Calculated properties

Compound, Space group, System, Method, Remark, Defect formation energy [eV]
Au1 P5 Sr8, I-4, "neutral missing Sr atom (site 1 of 2), 28-atom host supercell, chemical potentials taken from the elemental phases", MS1, doubtful: it includes the strain energy of another functional's geometry, 3.8
S1 Sb2 Te2, P-1, "neutral S-on-Sb antisite defect (next to 2 S and 4 Te), 30-atom host supercell, chemical potentials taken from the elemental phases", HSE06+D3(BJ), doubtful: it includes the strain energy of another functional's geometry, 1.0
IrCo3Ag3Cu, P-4m2, "neutral Co-on-Ag antisite (next to 4 Ag, 4 Co and 4 Ir), 32-atom cell, from the pure elements", PBEsol, -, -0.4
Ga3 In3 S8, Imm2, "neutral missing S atom (site 2 of 4), 28-atom host supercell, chemical potentials taken from the elemental phases", r2SCAN, -, 1.5
Ga4 Ir3 Pt1 Sr2, P-4m2, "neutral Pt-on-Ga antisite defect (site 1 of 3), 30-atom host supercell, chemical potentials taken from the elemental phases", PET-MAD-S 1.6 (machine-learned potential), -, 0.9
Al2 Se1 Te3 Zn1, P1, "neutral missing Zn atom, 35-atom host supercell, chemical potentials taken from the elemental phases", PBEsol, -, 2.2
La3 Ru2 Sn7, P2/m, "neutral Sn-on-Ru antisite defect, 24-atom host supercell, chemical potentials taken from the elemental phases", PBEsol, -, 1.3
Al1 Y2 Zn1, P4/mmm, "neutral Y-on-Al antisite defect, 32-atom host supercell, chemical potentials taken from the elemental phases", PET-OMat-S (machine-learned potential), -, 1.8
O6 Sb1 Sc1 Sr2, I4/m, "neutral Sb-on-Sr antisite defect, 30-atom host supercell, chemical potentials taken from the elemental phases", MS1, doubtful: it includes the strain energy of another functional's geometry, 6.9
Ti1 V2, Fd-3m, "neutral missing vanadium atom, Ti-rich environment, 24 atoms per supercell", PBEsol, -, 0.9
C1 N4 Y5, R-3m, "neutral C interstitial, 30-atom host supercell, chemical potentials taken from the elemental phases", r²SCAN+SOC, doubtful: it includes the strain energy of another functional's geometry, -1.5
Sn9 Sr1 Y2, P4/mmm, "neutral missing Sn atom (site 4 of 4), 24-atom host supercell, chemical potentials taken from the elemental phases", rSCAN, doubtful: it includes the strain energy of another functional's geometry, 0.5
chalcopyrite CuGaSe2, I-42d, "neutral Ga-on-Cu antisite, 32-atom cell, from the pure elements", LAK, doubtful: it includes the strain energy of another functional's geometry, 2.8
Cr1 F5 S1 Zn1, P1, "neutral Cr-on-Zn antisite defect (3-fold site), 32-atom host supercell, chemical potentials taken from the elemental phases", PBEsol, -, -0.2
C8 Nb3 Ta4 V1, P2/m, "neutral O interstitial, 32-atom host supercell, chemical potentials taken from the elemental phases", HSE06, doubtful: it includes the strain energy of another functional's geometry, 2.2
V4AgTe8, I-4m2, "neutral V interstitial, 26-atom cell, from the pure elements", SevenNet-l3i5 (machine-learned potential), -, 1.0
Ga2 Si1 V5, Fmmm, "neutral missing Si atom, 32-atom host supercell, chemical potentials taken from the elemental phases", r²SCAN+SOC, doubtful: it includes the strain energy of another functional's geometry, 4.7
Au4 Pd3, Immm, "neutral Pd-on-Au antisite defect (next to 4 Au and 8 Pd), Au-rich environment, 35 atoms per supercell", rev-vdW-DF2, doubtful: it includes the strain energy of another functional's geometry, 0.4
Zr2Sn2S7Se, Pm, "neutral S vacancy (site 5 of 5), 24-atom cell, from the pure elements", optB88-vdW, doubtful: it includes the strain energy of another functional's geometry, 1.3
Ca2HfZrSb4, P2/m, "neutral Sb-on-Hf antisite, 32-atom cell, from the pure elements", r2SCAN, -, 2.4
Co4 Hf3 Zr1, R-3m, "neutral missing Co atom (next to 5 Hf and 3 Zr), 32-atom host supercell, chemical potentials taken from the elemental phases", PBEsol, -, 1.0
Mo1 Ta2 W1, Fm-3m, "neutral W-on-Ta antisite defect, 32-atom host supercell, chemical potentials taken from the elemental phases", r2SCAN, -, 0.1
Mo8 V1, I4/mmm, "neutral missing Mo atom (next to 6 Mo and 2 V), Mo-rich environment, 27 atoms per supercell", PBEsol, -, 3.5
Al1 Ga2 Te3, C2/m, "neutral missing Te atom (next to 3 Ga), 36-atom host supercell, chemical potentials taken from the elemental phases", HSE06+D3(BJ), doubtful: it includes the strain energy of another functional's geometry, 3.0
Fe8 Ga1 Hf3, Cm, "neutral missing Fe atom (site 3 of 4), 36-atom host supercell, chemical potentials taken from the elemental phases", SevenNet-l3i5 (machine-learned potential), -, 1.9
Sn3Ge9Si2, P1, "neutral Si-on-Sn antisite (site 1 of 3), 28-atom cell, from the pure elements", HSE06, doubtful: it includes the strain energy of another functional's geometry, 0.0
Mg4 Sr3 Y1, P4/mmm, "neutral Mg-on-Sr antisite defect (next to 8 Mg, 5 Sr and 1 Y), 32-atom host supercell, chemical potentials taken from the elemental phases", HSE06, doubtful: it includes the strain energy of another functional's geometry, 0.4
HfZrSe3Te, C2/m, "neutral Se vacancy (next to 2 Hf and 1 Zr), 36-atom cell, from the pure elements", rVV10, -, 2.9
Al4 Fe8 U1, C2/m, "neutral Al-on-Fe antisite defect (site 2 of 2), 26-atom host supercell, chemical potentials taken from the elemental phases", SevenNet-0 (machine-learned potential), -, -0.9
C1 Cr1 Ga1 Ta1, P-6m2, "neutral missing Cr atom, 32-atom host supercell, chemical potentials taken from the elemental phases", MACE-MPA-0 (machine-learned potential), -, 2.2
Al3 Ge1 Ir1 Sn1 Y3, P3, "neutral Ge-on-Al antisite defect, 27-atom host supercell, chemical potentials taken from the elemental phases", r²SCAN+D3(BJ), doubtful: it includes the strain energy of another functional's geometry, 0.8
Pb5 S1 Se3 Te1, Cm, "neutral missing Pb atom (next to 2 S, 3 Se and 1 Te), 30-atom host supercell, chemical potentials taken from the elemental phases", optB88-vdW, doubtful: it includes the strain energy of another functional's geometry, 2.1